## cobalt monosilicide (space group #14)
r2SCAN results
formation energy per atom: -0.4 eV per atom
experiment: CoSi (P213): formation enthalpy = -100.4 kJ/mol (298 K)